When Pb substituting for In (site 1 of 3) in Au4In7Sn in P-43m (1 in 14) is calculated with PW91, the average DOS within approximately ±0.4 eV of the Fermi level is 0.384 states/eV per atom. When Co substituting for Ni (next to 9 Ni and 3 Pd) in PdNi5 in C2/m (1 in 30) is calculated with r2SCAN, the average DOS within approximately ±0.4 eV of the Fermi level is 1.108 states/eV per atom, the spin polarisation of the electronic states near the Fermi level is -74.60 %, the cell spin magnetic moment is 25.41 μB and the largest atomic spin magnetic moment is 2.050 μB. When tetragonal N1 Zr1 in I4/mmm (-0.75% biaxial strain in the (001) plane) is calculated with LDA, the average DOS within approximately ±0.4 eV of the Fermi level is 0.313 states/eV per atom. We ran PBE on trigonal Hf5 N6 Zr1 in P-3m1 and found that its average DOS within approximately ±0.4 eV of the Fermi level is 0.309 states/eV per atom. We ran revPBE on FeCr2O4 in Fd-3m (remark: doubtful) and found that its average DOS within approximately ±0.4 eV of the Fermi level is 0.414 states/eV per atom and its spin polarisation of the electronic states near the Fermi level is 94.34 %. When Mo substituting for W in TiW2CN2 in P-6m2 (1 in 8) is calculated with rev-vdW-DF2, the average DOS within approximately ±0.4 eV of the Fermi level is 0.252 states/eV per atom. We ran PBE on the neutral carbon interstitial (Cᵢ) in monoclinic Al2 Cu1 in C2/m (supercell of 36 atoms) and found that its average DOS within approximately ±0.4 eV of the Fermi level is 0.342 states/eV per atom. We ran LDA on the neutral palladium vacancy (V(Pd)) (4-fold site) in trigonal Pd2 Si1 in P31m (supercell of 27 atoms) and found that its average DOS within approximately ±0.4 eV of the Fermi level is 0.220 states/eV per atom. When barium at the yttrium position (Ba(Y)) in rocksalt YP (1 out of 16) is calculated with PBEsol, the average DOS within approximately ±0.4 eV of the Fermi level is 0.174 states/eV per atom. When the neutral selenium vacancy (V(Se)) in trigonal S1 Se1 Ti1 in P-3m1 (supercell of 24 atoms) is calculated with GFN1-xTB (tight binding) (remark: doubtful: it relaxed to a cell whose proportions differ from the given one's by over 8%), the average DOS within approximately ±0.4 eV of the Fermi level is 0.908 states/eV per atom. When a neutral native phosphorus interstitial (Pᵢ) in orthorhombic ordered Ta₀.₅Nb₀.₅P in Imm2 (supercell of 32 atoms) is calculated with r2SCAN, the average DOS within approximately ±0.4 eV of the Fermi level is 0.316 states/eV per atom. When sulfur at the nitrogen position (S(N)) (next to 1 Hf, 4 Ti and 1 Zr) in monoclinic Hf2 N6 Ti3 Zr1 in P2/m (16.7% S-doped) is calculated with PBE, the average DOS within approximately ±0.4 eV of the Fermi level is 0.467 states/eV per atom. We ran PBE on S substituting for N (next to 4 Mo and 2 W) in WMoN2 in Pmm2 (6.25% S) and found that its average DOS within approximately ±0.4 eV of the Fermi level is 0.552 states/eV per atom. When tetragonal Bi1 O2 Y2 in I4/mmm is calculated with r2SCAN, the average DOS within approximately ±0.4 eV of the Fermi level is 0.119 states/eV per atom. When a neutral Pd-on-P antisite in Pd5InP in P4/mmm (28-atom cell) is calculated with PBE (remark: doubtful), the average DOS within approximately ±0.4 eV of the Fermi level is 0.469 states/eV per atom. When the neutral aluminum vacancy (V(Al)) in rhombohedral Al2 Nb1 Ru4 Ti1 in R-3m (supercell of 32 atoms) is calculated with PBE (remark: doubtful), the average DOS within approximately ±0.4 eV of the Fermi level is 0.659 states/eV per atom.